Task: estimate the r²SCAN result for a Zn atom (bonded to 4 O; to 5 O without the defect; 2.43 Å from the defect) at an O vacancy holding two H (charge 0; as two H on metals; the missing O was bonded to 2 In and 2 Zn; nearest metals In at 2.1 Å, Zn at 2.2 Å, Zn at 2.4 Å, In at 2.8 Å and Zn at 3.0 Å) in amorphous In-Zn oxide (In:Zn = 1:2) (remark: not checked against measurements; a learned potential made the glass; includes a lasting rearrangement of the glass; with the core hole its sign may differ).
Answer: initial-state Zn 1s binding-energy shift (relative to its element's mean in the defect-free film) 0.18 eV and initial-state Zn 1s binding-energy shift (relative to the same atom without the defect) 0.60 eV

Q: What does r²SCAN give for a Zn atom (bonded to 4 O; 3.10 Å from the defect) at interstitial H (charge +1; as a hydroxyl; nearest metals Ga at 2.4 Å, Ga at 2.5 Å, Zn at 2.8 Å, Zn at 2.8 Å and Ga at 3.0 Å) in amorphous Ga-Zn-O with Ga:Zn = 1:1 (remark: not checked against measurements; a learned potential made the glass; without the cell's charged background, about 0.2 eV higher per unit of positive charge; with the core hole its sign may differ)?
A: The initial-state Zn 1s binding-energy shift (relative to its element's mean in the defect-free film) is -0.12 eV and the initial-state Zn 1s binding-energy shift (relative to the same atom without the defect) is 0.11 eV.

Q: What does r²SCAN give for a Zn atom (bonded to 4 O; 3.92 Å from the defect) at an O vacancy holding one H (charge +1; as H on metal; the missing O was bonded to 1 Ga and 2 Zn; nearest metals Ga at 1.7 Å, Zn at 1.9 Å, Zn at 3.3 Å, Zn at 3.3 Å and Ga at 3.3 Å) in amorphous Ga-Zn oxide (Ga:Zn = 1:2) (remark: not checked against measurements; a learned potential made the glass; without the cell's charged background, about 0.2 eV higher per unit of positive charge; with the core hole its sign may differ)?
A: The initial-state Zn 1s binding-energy shift (relative to its element's mean in the defect-free film) is -0.27 eV and the initial-state Zn 1s binding-energy shift (relative to the same atom without the defect) is -0.05 eV.

Q: What does r²SCAN give for a Zn atom (neighbours O at 1.94, 1.94, 1.98, 2.05 and 2.50 Å; nearest metal Ga at 2.78 Å) in amorphous multicomponent oxide with In, Ga and Zn cations in a mole ratio of 2:1:3 (defect-free, quenched sample 4) (remark: not checked against measurements; a learned potential made the glass)?
A: The initial-state Zn 1s binding-energy shift (relative to its element's mean in the defect-free film) is 0.07 eV.

Q: What does r²SCAN give for a Zn atom (bonded to 4 O; 3.85 Å from the defect) at an O vacancy holding one H (charge +1; as H on metal; the missing O was bonded to 2 In and 2 Zn; nearest metals Zn at 2.0 Å, Zn at 2.0 Å, In at 2.2 Å, In at 2.9 Å and Zn at 3.2 Å) in amorphous In-Zn-O with In:Zn = 1:5 (remark: not checked against measurements; a learned potential made the glass; without the cell's charged background, about 0.2 eV higher per unit of positive charge; with the core hole its sign may differ)?
A: The initial-state Zn 1s binding-energy shift (relative to its element's mean in the defect-free film) is -0.05 eV and the initial-state Zn 1s binding-energy shift (relative to the same atom without the defect) is 0.18 eV.

Q: What does r²SCAN give for a Zn atom (bonded to 4 O; 3.45 Å from the defect) at interstitial H (charge +1; as a hydroxyl; nearest metals Zn at 2.4 Å, Zn at 2.5 Å, Zn at 2.6 Å, Zn at 2.8 Å and Zn at 2.8 Å) in amorphous Ga-Zn-O with Ga:Zn = 1:5 (remark: not checked against measurements; a learned potential made the glass; without the cell's charged background, about 0.2 eV higher per unit of positive charge; with the core hole its sign may differ)?
A: The initial-state Zn 1s binding-energy shift (relative to its element's mean in the defect-free film) is 0.35 eV and the initial-state Zn 1s binding-energy shift (relative to the same atom without the defect) is 0.16 eV.

Task: estimate the r²SCAN result for a Zn atom (bonded to 3 O; to 4 O without the defect; 1.71 Å from the defect) at an O vacancy holding one H (charge -1; as H on metal; the missing O was bonded to 1 In, 2 Ga and 1 Zn; nearest metals Ga at 1.5 Å, Zn at 1.7 Å, In at 2.4 Å, Ga at 2.5 Å and Ga at 2.9 Å) in amorphous InGaZnO₄ (remark: not checked against measurements; a learned potential made the glass; it may ionize in a larger cell; metals trap two of the electrons, and in HSE06 such forms are almost never as stable as charge +1; without the cell's charged background, about 0.2 eV higher per unit of positive charge; with the core hole its sign may differ).
Answer: initial-state Zn 1s binding-energy shift (relative to its element's mean in the defect-free film) 0.49 eV and initial-state Zn 1s binding-energy shift (relative to the same atom without the defect) 0.53 eV

Task: estimate the r²SCAN result for a Zn atom (neighbours O at 1.98, 1.99 and 2.01 Å; H at 1.61 Å; nearest metal Zn at 2.92 Å; 1.61 Å from the defect) at interstitial H (charge -1; as H on metal; nearest metals Zn at 1.6 Å, In at 2.0 Å, In at 2.7 Å, Zn at 2.7 Å and Zn at 2.8 Å) in amorphous In-Zn-O with In:Zn = 1:1 (remark: not checked against measurements; a learned potential made the glass; usually not the lowest form at this charge; includes a lasting rearrangement of the glass; without the cell's charged background, about 0.2 eV higher per unit of positive charge; with the core hole its sign may differ).
Answer: initial-state Zn 1s binding-energy shift (relative to its element's mean in the defect-free film) 0.68 eV and initial-state Zn 1s binding-energy shift (relative to the same atom without the defect) 1.02 eV